Simulation summary

We ran LAK on r2SCAN geometries on a Ga atom (neighbours O at 1.91, 1.92 and 1.93 Å; H at 1.73 Å; nearest metal Zn at 2.61 Å; 1.73 Å from the defect) with the most spin in its sphere at an O vacancy holding one H (charge 0; as H on metal; the missing O was bonded to 2 Ga and 1 Zn; nearest metals Ga at 1.8 Å, Zn at 2.0 Å, Ga at 2.4 Å, Zn at 2.5 Å and Zn at 3.1 Å) in amorphous In-Ga-Zn oxide (In:Ga:Zn = 1:3:6) (remark: a learned potential made the glass; it may ionize in a larger cell; this form is never the stable one in HSE06) and found that its s contribution to the local spin moment in the PAW sphere is 0.057 electrons, its p spin population ρp inside the atom's PAW sphere is 0.080 electrons and its local d spin magnetization in the PAW sphere is 0.016 electrons. We ran LAK on r2SCAN geometries on an H atom (neighbours Zn at 1.71 Å (which has 3 O), Zn at 1.77 Å (4 O); nearest O at 2.44 and 2.63 Å) with the most spin in its sphere at an O vacancy holding two H (charge +1; as two H on metals; the missing O was bonded to 2 In and 1 Zn; nearest metals Zn at 1.8 Å, In at 2.1 Å, In at 2.2 Å, In at 3.2 Å and In at 3.4 Å) in amorphous oxide of In and Zn in the atomic ratio 1:1 (remark: a learned potential made the glass; the structure isn't a minimum in HSE06; this form is never the stable one in HSE06) and found that its s contribution to the local spin moment in the PAW sphere is 0.132 electrons.